Computed values

- Au_5 on clean rutile TiO2(110), lowest heaped or upright form: r²SCAN+rVV10 (remark: depends on the slab's thickness) shortest Au-Au bond length in the cluster 2.56 Å, distance to the nearest surface O atom 2.06 Å, overall charge state of the cluster from Bader charge analysis 0.57 e, Hirshfeld-partitioned net spin moment on the supported cluster 0.0 μ_B, cluster adhesion energy referenced to the unrelaxed gas-phase cluster in its supported shape (positive means bound) 3.63 eV